First-principles data

Q: What does r²SCAN+rVV10 give for the InSb (110)/Cu3TaSe4 (110) interface?
A: The work of separation is 0.579 J m⁻², the shortest interatomic distance across the interface is 2.46 Å and the dipole-induced potential shift at the interface is 0.150 eV.

Task: estimate the r²SCAN with HSE06 band edges result for the PtGe/GaSb (110) contact (remark: this method failed a lab check: a barrier's change between two contacts on one III–V crystal; this method failed a lab check: a barrier's change between two nitrides or other such compounds on Si or Ge).
Answer: n-type barrier height 0.429 eV and p-type barrier height 0.108 eV